{"compound": "amorphous InGaZnO4 quenched at 3 K/ps", "system": "Ga atom (bonded to 4 O; 3.00 Å from the defect) at interstitial H (charge -1; as H on metal; nearest metals Zn at 1.6 Å, Zn at 1.8 Å, Ga at 3.0 Å, Zn at 3.4 Å and Zn at 3.4 Å)", "method": "HSE06 on r2SCAN geometries", "remark": "such values missed their lab check; a learned potential made the glass; usually not the lowest form at this charge; includes a lasting rearrangement of the glass", "⁷¹Ga QCC (C_Q) [MHz]": -20.1}